ωB97X-D3(BJ) run on gas-phase protolysis Ru(MeCp)2 + N2H4 → Ru(NH2NH)(MeCp) + MeCpH, MeCpH: 1-methylcyclopentadiene finished: Ru-C distance (reacting bond in the first reactant) = 2.16 Å, Ru-C Mayer bond order (reacting bond in the first reactant) = 2.42, Hirshfeld charge on the Ru in the first reactant = 0.30 e, H-N distance (reacting bond in the second reactant) = 1.02 Å, H-N Mayer bond order (reacting bond in the second reactant) = 0.99